Crystal  Space group  System  Functional  Remark  Result
amorphous In-Ga-Zn oxide (In:Ga:Zn = 1:1:4)  -  O atom (bonded to 1 In, 1 Ga and 2 Zn; 3.66 Å from the defect) at interstitial H (charge -1; as a hydroxyl; nearest metals Zn at 2.5 Å, Zn at 2.5 Å, Zn at 2.5 Å, Zn at 2.8 Å and Ga at 3.2 Å)  r2SCAN meta-GGA  such values missed their lab check; a learned potential made the glass; it may ionize in a larger cell; metals trap two of the electrons, and in HSE06 such forms are almost never as stable as charge +1  C_Q(¹⁷O) 4.05 MHz; EFG tensor asymmetry 0.05
O vacancy with added N near the interface of orthorhombic HfO₂(100) on amorphous SiO₂  -  in o-HfO₂, 0.3 Å away from interface 1  HISS  one site in one model; the defect moves or rebonds away from this site; includes a wider rearrangement of the stack; not checked against measurements  binding energy (positive if bound) relative to a free N atom (Fermi level at the VBM of orthorhombic HfO2) 9.88 eV; binding energy (positive if bound) relative to a free N atom (Fermi level at mid-gap of orthorhombic HfO2) 3.80 eV
SiHI₂* dissociation into SiI₂* and H* on Si-terminated Mo₃Si(110) with 5.9 preadsorbed O atoms per nm²  -  surface cell area 1.35 nm²  harmonic transition-state theory on r²SCAN+rVV10//rev-vdW-DF2  the same calculation in rev-vdW-DF2 missed its lab check on clean surfaces' barriers; the layer rearranges into a higher form than its reference, and a lower one may exist  log10 kf(200 °C) in s⁻¹ 3.3; log10 kf(300 °C) in s⁻¹ 5.1; log10 kf(400 °C) in s⁻¹ 6.3
W(110) slab with a p(2×1) array of O adatoms in threefold-coordinated hollows (½ monolayer)  -  O atom (in ClMoO2; bonded to Mo, and to W of the surface; one of 2 alike) of the adsorbed product of the step MoO2Cl2 → MoO2Cl* + Cl*, adsorbed at an areal density of 0.88/nm²  r²SCAN on r²SCAN+rVV10 geometries  the product may have lower forms  O Bader charge (ground state) -0.96 e; QTAIM charge of O in the presence of the core hole, including the hole's charge -0.68 e; number of electrons gained by the adsorbate on core-hole formation from Bader analysis, which overestimates the charge transfer 0.82; range (max − min) of O 1s shifts over like atoms in the initial-state approximation 0.12 eV
amorphous form of Ga₂O₃  -  Ga atom (bonded to 5 O; to 6 O without the defect; 3.64 Å from the defect) at interstitial H (charge -1; as a hydroxyl; nearest metals Ga at 2.5 Å, Ga at 2.6 Å, Ga at 2.9 Å, Ga at 3.2 Å and Ga at 3.2 Å)  r2SCAN meta-GGA  such values missed their lab check; a learned potential made the glass; it may ionize in a larger cell; metals trap two of the electrons  nuclear quadrupole coupling constant C_Q of ⁷¹Ga 17.6 MHz; EFG tensor asymmetry 0.34
the reaction MoO(acac)2(OH)* → MoO(acac)2* + OH* on Mo(111)  -  acac: acetylacetonate  optB88-vdW//rev-vdW-DF2  this method puts whole depositions too far uphill; close to its periodic image, so may depend on the cell's size  energy of reaction with all species adsorbed separately 0.05 eV
amorphous In-Zn oxide (In:Zn = 2:1)  -  O atom (bonded to 3 In at 2.05 to 2.15 Å), defect-free, quenched sample 6  r2SCAN meta-GGA  such values missed their lab check; a learned potential made the glass  C_Q(¹⁷O) 3.16 MHz; EFG tensor asymmetry 0.51
cubic AlRh  #221  Fe in solid solution, element-rich limits at μi = μi(pure element) or where a vacancy formation energy reaches zero, other compounds neglected  optB86b-vdW on r²SCAN geometries  the same calculation in r2SCAN missed its lab check  equilibrium Ea for Al-vacancy-assisted diffusion from the ground-state site, Rh-rich 2.57 eV; activation energy for Al-vacancy-mediated diffusion at equilibrium under Al-rich conditions, referenced to the most stable site 6.56 eV
α-cristobalite SiO₂ (101) with silanol number αOH = 4.9 nm⁻² (single silanols)  -  N atom (in C2H7NOSb; bonded to 2 C and Sb; accepting an H bond from O) of the adsorbed product of the step O-Sb(NMe2)2* + H2O → O-Sb(NMe2)(OH)* + HNMe2 (earlier: Sb(NMe2)3 binds at O-H and loses NMe2 as HNMe2), adsorbed at an areal density of 0.61/nm²  r²SCAN ΔSCF on r²SCAN+rVV10 geometries  not checked against measurements; the product may have lower forms; less sure, as electrons probably drifted into a level that the hole pulls down  core-level N 1s binding-energy shift (relative to N bonded to 2 C and Sb in gaseous Sb(NMe2)3) 1.27 eV; final-state (screening) part of the N 1s shift (relative to N bonded to 2 C and Sb in gaseous Sb(NMe2)3) -0.42 eV
aqueous etch step in which HF₂⁻ breaks the Si-O bond of the Sn-silicate cluster SiF₃-OSn(OH)₃  -  extra explicit waters: 3, etchant: 1 M, mechanism: associative  PBE0-D3(BJ)/SMD//B3LYP-D4  this method missed its lab check; includes the metal's uptake of water; the metal may hold too few waters; forms with a further bridge, which can be much lower, were left out  Int3 adduct free energy vs. free reactants (25 °C) -49.2 kJ/mol; relative Gibbs energy of intermediate 4 (adduct, 25 °C, separated reactants taken as zero) -50.5 kJ/mol; Gibbs energy change from the separated reactants to the fifth transition state (Si–O bond rupture) at 25 °C -25.3 kJ/mol; free energy of the product complex with respect to the isolated reactants at 25 °C -67.2 kJ/mol
initial complex formed between Al(C₂H₅)₃ and CH₃CH₂OH in the gas phase before protolytic cleavage to Al(CH₃CH₂O)(C₂H₅)₂ and C₂H₆  -  calculated as a singlet  PW6B95-D3(BJ)//ωB97X-D3(BJ)  not checked against measurements  enthalpy relative to the separated reactants at 298 K -85.4 kJ/mol
the reaction Al(C2H5)3Br* → Al(C2H5)2Br* + C2H5* on Al-terminated D023-ZrAl3(110)  -  -  RPBE//rev-vdW-DF2  -  reaction barrier measured from the adsorbed reactant 0.38 eV
gaseous Pt(MeCp)Me2(NH2)⁺  -  doublet, cation of: amidodimethyl(methylcyclopentadienyl)platinum  ωB97X-D3(BJ)  -  E_ZPE 5.841 eV
CH₃C(CH₃)CH₃ adsorbed on the (100) facet of NiAl with Al as the terminating layer  -  -  rev-vdW-DF2  -  Bader net charge Q_ads -0.79 e; work function change upon adsorption at one adsorbate per 1.0 nm² -0.18 eV; highest harmonic vibrational frequency of the adsorbate 2955 cm⁻¹
gas-phase ion-pair formation e⁻ + SbMe2(OSiMe3) → SbMe(OSiMe3)⁺ + CH3⁻ + e⁻  -  -  ωB97M-V//ωB97X-D3(BJ)  not checked against measurements  minimum energy thermochemically required for the reaction at 0 K 9.54 eV
clean TiN(100) surface  -  Cl atom (bonded to Ti of the surface) of reacted SiMe2Cl2 (split into C2H6ClSi (on Ti) and Cl (on Ti)), adsorbed at an areal density of 0.86/nm²  r²SCAN on r²SCAN+rVV10 geometries  other products may be lower  Cl Bader charge (ground state) -0.70 e; QTAIM charge of Cl in the presence of the core hole, including the hole's charge -0.02 e; number of electrons gained by the adsorbate on core-hole formation from Bader analysis, which overestimates the charge transfer 0.42
non-crystalline In-Zn oxide of metal composition In:Zn = 1:5  -  Zn atom (bonded to 4 O at 1.88 to 2.12 Å), defect-free, melt-quenched sample 6  r2SCAN meta-GGA  such values missed their lab check; a learned potential made the glass  QCC C_Q for Zn-67 -27.1 MHz; EFG tensor asymmetry 0.69
an As dangling bond (backed by two Ga) with Se in place of the As near the interface of Al2O3 on As-terminated GaAs(001)  -  0.7 Å into the GaAs from interface 1, the upper As-terminated (001) face of GaAs against Al2O3  HSE06 hybrid DFT  one site in one model  M_tot (spin) for charge state 0 0.00 μB; shortest interatomic distance from the Se atom to a bonded neighbour, Ga, charge state 0 2.428 Å; IAO charge of the Se atom, charge state 0 -0.31 e
clean GaN(10-10) surface  -  Cl atom (bonded to Cl, and to Ga of the surface) of intact adsorbed Cl2, adsorbed at an areal density of 1.01/nm²  HSE06 ΔSCF on r²SCAN+rVV10 geometries  not checked against measurements; at best metastable, as a reacted form is lower; less sure, as electrons probably drifted into a level that the hole pulls down  Cl 2p3/2 binding energy minus that of Cl bonded to Cl in gaseous Cl₂ -2.98 eV
a-In-Sn-O (In:Sn = 1:1) containing an H_i defect  -  q = -1, H–Sn = 1.76 Å, H–In = 2.21 Å, nearest O at 2.44 Å from H  r2SCAN meta-GGA  a learned potential made the glass; this method's wavenumbers just missed their lab check  largest harmonic wavenumber of the hydrogen vibrations 1700 cm⁻¹; q_Bader(H) -0.39 e
GaP  -  P_Ga, charge +1, spin 1/2, about C3v symmetry, nucleus: P with 3 Ga at 2.34 to 2.35 Å and 1 P at 2.57 Å, with the most spin  HSE06 hybrid DFT  -  Voronoi spin population of the atom 0.396 electrons; s contribution to the site's PAW-sphere spin magnetisation 0.035 electrons; Np↑ − Np↓ in the atom's PAW sphere 0.208 electrons; Nd↑ − Nd↓ in the atom's PAW sphere 0.002 electrons
reaction Rh(C2H4)2(Cp)* → Rh(C2H4)2* + (Cp)* on Rh(111) precovered with 3.8 NH per nm²  -  surface cell area 1.57 nm²  optB88-vdW//rev-vdW-DF2  the same calculation in rev-vdW-DF2 missed its lab check on clean surfaces' barriers; the clean surface's value is doubtful; only an estimate, as no saddle converged  transition-state energy relative to that on the clean surface, both referenced to the gas phase 0.85 eV
Ir(111), with a quarter layer of O in fcc hollows (2×2)  -  band of the bend of CH bonded to two C and Ru (the 6th highest in wavenumber of 6 such; 3 modes per cell) at the reacting site after the step Ru(EtCp)2 → C14H17Ru* + H* (Ru(EtCp)2 dissociates at a C-H bond of an ethyl's CH3), 1.0 nm² cell  r²SCAN+rVV10  such values missed their lab check in r2SCAN+rVV10; the product may have lower forms  ν̃_harm of the band's lowest-wavenumber component 811 cm⁻¹; highest harmonic frequency in the band 826 cm⁻¹
hydroxylated wurtzite ZnO(0001) (5.6 bridging OH/nm²)  -  surface Zn atom (bonded to 4 O; 1.3 Å below the adsorbate-free surface's top heavy atom; one of 4 alike) beside intact adsorbed SiF4, adsorbed at an areal density of 0.92/nm²  PBEsol ΔSCF on r²SCAN+rVV10 geometries  its lab check passed, but had no case like this; the slab has an unscreened polarization field; the slab's own field lowers the top's lines by roughly 0.2 eV against the substrate's; its calibration, in a metal, may not carry over; a bond of the surface opens  binding energy Eb of the zinc 2p3/2 level with respect to the vacuum level of the surface without adsorbates (calibrated to one measured line) 1024.42 eV
non-crystalline In-Ga oxide of metal composition In:Ga = 1:5  -  Ga atom (bonded to 4 O; 3.29 Å from the defect) at interstitial H (charge +1; as a hydroxyl; nearest metals Ga at 2.4 Å, Ga at 2.5 Å, Ga at 2.6 Å, Ga at 2.8 Å and Ga at 3.1 Å)  HSE06 on r²SCAN geometries  such values missed their lab check; a learned potential made the glass; includes a lasting rearrangement of the glass  nuclear quadrupole coupling constant C_Q of ⁷¹Ga -29.7 MHz
nitrided SiO2 on the polar faces of 4H-SiC  -  C atom (bonded to 2 H at 1.08 to 1.10 Å and 2 Si at 1.94 to 1.98 Å; bonded to the added H; 0.7 Å into the amorphous SiO2 from the interface at the Si face (0001) of 4H-SiC) at interstitial H (charge 0; spin moment 1 μB; 1.1 Å into the amorphous SiO2 from the interface at the Si face (0001) of 4H-SiC) in a stack  HSE06 ΔSCF  atoms' shifts narrowly missed their lab check; one small model of the interface; the mean of any spin-split line; includes this model's interface dipole  C 1s core-level shift (CLS) referenced to the average binding energy inside the 4H-SiC with the defect absent 0.11 eV
monoclinic ZrO2  P21/c  Ga on Zr's site, charge 0, spin 1/2, about C1 symmetry, nucleus: O with 1 Ga at 2.03 Å and 2 Zr at 2.03 to 2.05 Å, 2.71 Å from the atom with the most spin  r²SCAN on HSE06 geometries  a lower, rearranged state exists; in a test radical the isotropic part was over 25% off the all-electron value  ¹⁷O A_iso -4.18 MHz; ¹⁷O anisotropic hfi parameter (A∥ − a)/2 -5.80 MHz
Cl⁻ production by DEA to gas-phase ZrCl₄(NH₃) with ZrCl₃(NH₃) as the neutral fragment  -  -  CCSD(T)//ωB97X-D3(BJ)  not checked against measurements  minimum energy thermochemically required for the reaction at 0 K 1.27 eV
ZnF₂(101)  -  reaction Zn* + 2 F* + Al(CH3)3(g) → Zn vacancy + ZnF(CH3)(g) + AlF(CH3)2(g) at a top Zn atom (originally bonded to 5 F), 1.32 nm² surface cell  rev-vdW-DF2//r²SCAN+rVV10  r2SCAN+rVV10 missed its lab check on which materials etch  ΔE_rxn per atom removed (overall reaction) 1.44 eV
a shorted capacitor of tetragonal (P4mm) BaTiO3 (001) between VN(001) electrodes  -  17 cation planes thick, ending in BaO, rock-salt VN strained to fit the film, abrupt single-domain model  r²SCAN+rVV10  this method missed its lab check; carriers spilled into the film in r2SCAN+rVV10, so barriers and fields reflect a pinned band edge, not the interface; electrons in the film probably pin an interface's barrier; includes any change in the interface's bonding  change in electron Schottky barrier height on polarization reversal (P away from minus toward the electrode) -0.47 eV
oxygen-vacancy–chlorine complex near the interface of an amorphous ZrO₂ film on amorphous Al₂O₃  -  0.1 Å deep in a-Al₂O₃, measured from interface 1  HSE06 hybrid DFT  one site in one model  M_tot (spin) for charge state -1 0.00 μB; shortest interatomic distance from the Cl atom to a bonded neighbour, Al, charge state -1 2.229 Å; IAO charge of the Cl atom, charge state -1 -0.16 e
pristine (0001) facet of β-phase Si₃N₄  -  Si atom (bonded to 4 F, and to N of the surface) of intact adsorbed SiF4, adsorbed at an areal density of 0.67/nm²  r²SCAN ΔSCF on r²SCAN+rVV10 geometries  not checked against measurements; the surface is metastable, as it has a lower form; partly dissociated, with a bond stretched by over 18%; at best metastable, as a reacted form is lower  silicon 2p3/2 core-electron binding energy shift (ΔCEBE) from Si bonded to 4 F in gaseous SiF₄ -1.00 eV; initial-state component of the Si 2p3/2 binding energy shift with respect to Si coordinated by 4 F atoms in gaseous SiF₄ 1.39 eV; screening contribution to the Si 2p3/2 binding energy shift with respect to Si bound to 4 F atoms in gaseous SiF₄ -2.39 eV